Simulation summary

Calculations on the reaction O-Hf(C5H5)(NMe2)2* → O-HfH(C5H5)(NMe2)* + MeN=CH2 (β-hydride elimination; following O-H* + HfCp(NMe2)3 → O-Hf(C5H5)(NMe2)2* + HNMe2; the grafted Hf is bonded to one O of the surface) on α-cristobalite SiO2(101) with 4.9 single silanols per nm² (1.63 nm² cell) with r2SCAN+rVV10 yield a zero-point correction to the activation barrier of -0.13 eV and a zero-point correction to the reaction energy (to the separated products) of -0.21 eV.